Formula, Symmetry, System, Functional, Result
Cs2SrS2O8, R-3m, -, LDA, lowest zone-center optical phonon frequency (negative if imaginary) -50.61 1/cm
Rb3SiTe3, C2/m, fixed K3SiTe3 cell, PBEsol, average distance from each atom to its closest neighbor 2.905 Å; d_avg (Rb site to first-shell neighbours) 3.769 Å
CrB-type YGe, -, -, PBEsol, polycrystalline shear wave velocity 3.112 km/s; Debye temperature from elastic constants 365.9 K
CrPd9Ag2, P4/mmm, no spin, r²SCAN, average volume per atom 15.0 Å³/atom